First-principles data

crystal & space group & functional & bulk modulus [GPa] \\
\hline
hexagonal B2 Mo1 P4 & No. 194 & DFT (r2SCAN) & 162 \\
rhombohedral Li1 S2 Y1 & No. 166 & DFT (r2SCAN) & 51 \\
Hf2Ga3Bi & Cmcm & DFT (r2SCAN) & 102 \\
MgO2 & Pa-3 & DFT (r2SCAN) & 143 \\